First-principles data

Calculations on Hf4Pt3Au (Pm) with HSE06 hybrid DFT yield a volume of 19.0 A^3/atom.
With HSE06 hybrid DFT, we obtain for Mg2SbN3 (C2/c) a volume of 12.6 A^3/atom.